Simulation summary

InGaZnO4 with an amorphous structure, In atom (bonded to 6 O; 2.30 Å from the defect) at an O vacancy (charge 0; the missing O was bonded to 1 In and 2 Ga; nearest metals Ga at 1.6 Å, Ga at 1.8 Å, In at 2.3 Å, Zn at 2.9 Å and Zn at 3.0 Å) by HSE06 on r2SCAN geometries (remark: such values missed their lab check, which had only other elements; a learned potential made the glass; the sign means little, as η is near 1) → quadrupole coupling C_Q of ¹¹⁵In -200 MHz